Formula	System	Functional	Remark	ΔBE F 1s vs. gaseous PF5 reference averaged over 5 F atoms bonded to P [eV]	Initial-state part of the F 1s BE shift, referenced to F bonded to P in gaseous PF5, mean over 5 such atoms [eV]	Core-hole screening (final-state) term of the F 1s shift relative to F bonded to P in gaseous PF5, a 5-atom average [eV]
hydroxyl-covered (0001) face of alpha-Al2O3 bearing 15.3 bridged OH groups per square nanometre	F atom (in F4P; bonded to P; F-P 1.59 Å; one of 2 alike) of reacted PF5 (split into F4HOP (with OH from the slab, with no bond to the surface) and F (on Al)), surface concentration Γ = 0.73 nm⁻²	r2SCAN ΔSCF on r2SCAN+rVV10 geometries	not checked against measurements; other products may be lower	-3.33	-2.40	-0.93